Crystal  Symmetry  System  Theory  Voronoi spin population of the atom [electrons]
diamond cubic elemental silicon  Fd3̄m  C substitutional complexed with an Au substitutional (C_Si–Au_Si), charge 0, spin 1/2, about Cs symmetry, nucleus: Si with 3 Si at 2.34 to 2.40 Å and 1 Au at 2.47 Å, 3.75 Å from the atom with the most spin, mean of 2 alike  r2SCAN on HSE06 geometries  0.063